Crystal	Symmetry	Method	Resistivity times mean free path along worst axis [×10⁻¹⁶ Ω m²]
MoGaGe	P3₂12	DFT (r2SCAN)	23.2
Ag₄AuZn	Amm2	DFT (r2SCAN)	11.9